[TASK] Se-substituted N dangling bond (three Ga back-bonds) near the Si3N4/polar GaN interface, d = 1.1 Å into GaN, interface 2: N-polar GaN(000-1)/Si3N4 (remark: one site in one model; a metastable level in HSE06; the defect moves or rebonds away from this site; the carrier is trapped on other atoms nearby; its depth differs with its charge; the same calculation in HSE06 missed its lab check): defect transition level (+2/+1) above EV of GaN = 0.98 eV
[HISS] near-interface O vacancy in Al2SiO5/GaN(0001), 1.5 Å deep in amorphous Al2SiO5, from the N-face GaN(000-1) interface (no. 2), at a site with bonds to 2 Al and 1 Si (remark: one site in one model; one charge is only metastable; the defect moves or rebonds away from this site; its rebonding leaves an atom further out short of a bond; a lower structure may be missing; the same calculation in HSE06 missed its lab check): defect transition level (+2/+1) above EV of GaN = 5.01 eV
[HSE06 hybrid DFT] Ga vacancy with added 2 H near the interface of SiO2 on the polar faces of GaN, d = 3.3 Å into GaN, interface 1: Ga-polar GaN(0001)/SiO2 (remark: one site in one model; a broken-symmetry spin state; this method missed its lab check): defect transition level (+1/0) above EV of GaN = 0.42 eV
[r2SCAN meta-GGA] Si on Ga's site with added H near the interface of Al2O3 on GaN(0001), d = 3.5 Å into GaN, interface 1: Ga-polar GaN(0001)/Al2O3 (remark: one site in one model; a metastable level in HSE06; the passivant doesn't stay bonded at the defect; the same calculation in HSE06 missed its lab check): defect transition level (+1/0) above EV of GaN = 0.86 eV